DFT results

r²SCAN+rVV10 run on AlMe2(OiPr) adsorbed on hydroxylated monoclinic ZrO2(-111), with 4.5 bridging OH per nm², molecularly adsorbed at 0.75 per nm² (remark: a bond of the surface opens) finished: shortest O_ads–Zr_surf bond distance = 2.22 angstrom, shortest Al_ads–O_surf bond distance = 1.84 angstrom, maximum adsorption-induced Al–O bond length change = 0.135 angstrom, maximum adsorption-induced Al–C bond length change = 0.053 angstrom, maximum adsorption-induced C–O bond length change = 0.037 angstrom